Formula; Symmetry; Case; Method; mid-gap defect formation energy in the most favourable chemical-potential limit [eV]; Interstitial formation energy at mid-gap (elemental reference) [eV]
CaMgTi2O6; R3; Cu_i; the study of a defect (r2SCAN, against HSE06's band edges); 1.86; 1.86
rhombohedral LaAlO3; R-3c; interstitial Na; the study of a defect (r2SCAN, against HSE06's band edges, with one trapped carrier's self-interaction removed); 4.38; 4.38